r2SCAN+rVV10 predicts that a surface Pt atom (bonded to 9 Pt, and to Si of the adsorbate; 0.1 Å above the adsorbate-free surface's top heavy atom) beside reacted SiHCl3 (split into Cl3Si (on Pt) and H (on Pt)) on bare Pt(111) (coverage 0.94 per nm²) (remark: other products may be lower) has a Pt-Pt bond length (min) of 2.79 Å, a length of the longest platinum–platinum bond of 2.86 Å and a distance from surface Pt to the bonded Si atom of the adsorbate of 2.24 Å.